YSc₂InN₄ (#166), neutral In-on-Sc antisite (In_Sc), 32-atom cell, from the pure elements by r2SCAN -> formation energy E_f 4.51 eV